Formula	Space group	System	Method	Independent-particle refractive index in the long-wavelength limit	Δn(ω→0) in the IPA
Ge2ICl3	Cm	gap: HSE06, wavelength: 589, thickness: 500	r2SCAN with independent particles and HSE06's gap, at long wavelengths	2.08	0.559